Simulation summary

Within r2SCAN+rVV10, Sr3MgCd3 [C2/m] is found to have an elongation of the Wulff shape of 1.01, a flatness of the Wulff polyhedron of 1.112, a percentage of total facet area from the dominant form in the equilibrium morphology of 19 %, a mean specific surface energy of the Wulff polyhedron of 0.63 J/m2, a formation energy at a particle size of 5 nm of -0.101 eV per atom and a Wulff crystal sphericity of 0.95. Within r2SCANh, Cu16AsP15N32 [I-4] is found to have a ΔE_f of -0.27 eV per atom.